Within r2SCAN, the BaAgInP2 (001) surface (C2/m, #12) (film 9.1 angstroms in thickness) is found to have an ionisation energy of 3.0 eV.
Within r2SCAN+D3(BJ), the MgBeSn2As4 (100) surface (I-4, #82) (film 11.6 angstroms in thickness) is found to have an ionisation energy of 4.8 eV.